Simulation summary

W$_2$O$_2$Se$_5$ (C2/c)
functional: r²SCAN+rVV10
magnetic moment per atom: 0.00 μB per atom